Computed values

zinc blende Al0.83Sc0.17N doped with 12.5% Gd on the cation sites, zero stress, one Al34Sc8Gd6N48 special quasirandom structure (SQS) | HSE06 on r²SCAN+rVV10 geometries (remark: not checked against measurements) | energy referenced to the wurtzite polymorph: 98.7 meV per formula unit
Ga-substituted Al0.75Sc0.25N in the layered hexagonal phase, kept flat, with Ga at 25% cation-site occupancy, zero stress, one Al24Sc12Ga12N48 special quasirandom structure (SQS) | DFT-r2SCAN (remark: not checked against measurements) | energy referenced to the wurtzite polymorph: 197.3 meV per formula unit
zinc blende GaN doped with 16.7% Gd on the cation sites, zero stress, one Ga40Gd8N48 special quasirandom structure (SQS) | r²SCAN+rVV10 (remark: not checked against measurements) | energy referenced to the wurtzite polymorph: 45.0 meV per formula unit
layered hexagonal (held flat) Al0.75Sc0.25N with P on 8.33% of the anion sites, zero stress, one Al36Sc12P4N44 special quasirandom structure (SQS) | DFT-PBEsol (remark: not checked against measurements) | energy referenced to the wurtzite polymorph: 172.5 meV per formula unit